First-principles data

With optB88-vdW//rev-vdW-DF2, we obtain for the reaction Ru(C6H6)(chd)* → Ru(cyclo[CCHCHCHCHCH])(chd)* + H* on Ru(0001) precovered with 10.1 H per nm² (1.59 nm² cell, chd: 1,3-cyclohexadiene) (remark: the same calculation in rev-vdW-DF2 missed its lab check on clean surfaces' barriers; the search may have missed a lower arrangement of the layer; any barrier to entering the layer is left out) a transition-state level on the energy profile, with the gas-phase reactant as zero of -0.65 eV.
With PBE0-D3(BJ)//ωB97X-D3(BJ), we obtain for the O⁻ + SnF⁺ ion-pair channel of gas-phase SnOF under electron impact (remark: not checked against measurements) a minimum energy thermochemically required for the reaction at 0 K of 9.32 eV.
With RPBE//rev-vdW-DF2, we obtain for the reaction Ru(Me-amd)(CO)2* → Ru(Me-amd)(CO)* + CO* on Al-terminated RuAl(100) (Me-amd: N,N'-dimethylacetamidinate) (remark: the saddle has no imaginary mode on a rigid slab; the barrier may be too low, as DFT didn't follow the whole path) a barrier height from the adsorbed reactant to the transition state of 1.40 eV.
With PBEsol + Kubo-Greenwood, we obtain for HfSi2 (amorphous) (melt-quenched, atoms at rest) (remark: the same calculation in r2SCAN missed its lab check on glasses; such Si-rich glasses come out far too low; a learned potential made the glass) a residual electrical resistivity of 156 uOhm cm.